First-principles data

GGA-PBEsol run on V10Co (C2/m), (001) surface, 11.1 Å film finished: work function = 4.0 eV
DFT-LDA run on YSc2S3 (P-3m1), (10-10) surface, 12.9 Å film finished: work function = 3.9 eV